Simulation summary

InGaZnO4 quenched into the amorphous state at 270 K ps⁻¹, O atom (bonded to 2 In and 2 Zn; 2.69 Å from the defect) at an O vacancy holding two H (charge 0; as two H on metals; the missing O was bonded to 2 Ga and 1 Zn; nearest metals Zn at 1.8 Å, Ga at 2.0 Å, Ga at 2.2 Å, In at 3.6 Å and Zn at 3.7 Å) by DFT-r2SCAN (remark: not checked against measurements; a learned potential made the glass; includes a lasting rearrangement of the glass; with the core hole its sign may differ) -> initial-state O 1s binding-energy shift (relative to its element's mean in the defect-free film) 0.46 eV, initial-state O 1s binding-energy shift (relative to the same atom without the defect) 0.11 eV